Computed values

[PET-OMat-S+D3(BJ) (machine-learned potential)] Sb6S3Se2Te4 [Cm], at 3 GPa (remark: without LO-TO splitting): top zone-centre optical mode = 254 cm⁻¹
[r2SCAN+D3(BJ)] Na2YGaS4 [I-4, #82] (remark: doubtful: it relaxed to a cell whose proportions differ from the given one's by over 8%): CBM effective mass = 0.93 m_0